Computed values

formula, system, theory, remark, initial-state part of the Si 2p3/2 shift (relative to the substrate's own line) [eV]
Si(100)-(2×1) with the dangling bond of every dimer atom saturated by one Cl, "surface Si atom (bonded to 3 Si, and to N of the adsorbate; 1.7 Å below the adsorbate-free surface's top heavy atom) beside reacted Al(NMe2)3 (turned into C6H18AlClN3 (with Cl from the slab, on Si)), coverage 0.85 per nm²", r2SCAN ΔSCF on r2SCAN+rVV10 geometries, "its lab check passed, but had no case like this; other products may be lower", 0.70